When an ultrathin sheet of ordered W0.5Mo0.5O3 (+1% uniaxial strain along the shortest lattice vector) is calculated with revTPSS (remark: doubtful), the E_vac − E_CBM is 6.87 eV.

We ran DFT-PBE on an ultrathin sheet of Sn3HfSe6S2 and found that its E_vac − E_CBM is 5.68 eV.

When a sheet of GeSb2Te4 (+0.75% biaxial strain in its plane) is calculated with HSE06@PBE (remark: doubtful), the E_vac − E_CBM is 4.03 eV.

We ran DFT (r2SCAN) on an ultrathin sheet of ordered W0.5Mo0.5S2 (biaxial strain ε∥ = +1%) and found that its E_vac − E_CBM is 4.43 eV.

When a sheet of MoTeSe is calculated with rev-vdW-DF2, the E_vac − E_CBM is 3.83 eV.

We ran hybrid DFT (HSE06) on a sheet of GeTe and found that its E_vac − E_CBM is 3.27 eV.

We ran HSE06@PBE on an ultrathin sheet of WSeTe (+0.75% uniaxial strain along the shortest lattice vector) (remark: doubtful) and found that its E_vac − E_CBM is 3.51 eV.

We ran rVV10 on a sheet of Bi2Al2As3Br3 (remark: doubtful) and found that its E_vac − E_CBM is 4.39 eV.

We ran DFT-PBE on an ultrathin sheet of Zr2HfS6 (uniaxial strain εyy = +0.75%, y in-plane and ⊥ shortest lattice vector) and found that its E_vac − E_CBM is 5.32 eV.

When an ultrathin sheet of Mg2SiSe6S (biaxial strain ε∥ = +0.75%) is calculated with DFT (r2SCAN) (remark: doubtful: the cells may differ in a second way, such as a distortion that only some of them made, so their differences needn't come from the stated change), the E_vac − E_CBM is 5.17 eV.

We ran DFT-PBE on a sheet of MoSSe (+2% uniaxial strain in its plane, at right angles to a shortest lattice vector, other dimensions held) (remark: doubtful) and found that its E_vac − E_CBM is 4.41 eV.

We ran DFT-PBE on an ultrathin sheet of ordered PbS0.5Se0.5 (biaxial strain ε∥ = +2%) (remark: doubtful) and found that its E_vac − E_CBM is 3.09 eV.

When an ultrathin sheet of ordered Hf0.4Zr0.2Ti0.4S2 (+1% in-plane uniaxial strain perpendicular to the shortest lattice vector, other dimensions fixed) is calculated with DFT-PBEsol, the E_vac − E_CBM is 5.55 eV.

When an ultrathin sheet of TiSeTe is calculated with r2SCAN+SOC (remark: doubtful), the E_vac − E_CBM is 5.25 eV.

We ran PBEsol+D3(BJ) on an ultrathin sheet of BiAsSTe2 (remark: doubtful) and found that its E_vac − E_CBM is 4.21 eV.

When an ultrathin sheet of MgI2 (+1.6% in-plane uniaxial strain perpendicular to the shortest lattice vector, other dimensions fixed) is calculated with DFT-PBEsol, the E_vac − E_CBM is 2.84 eV.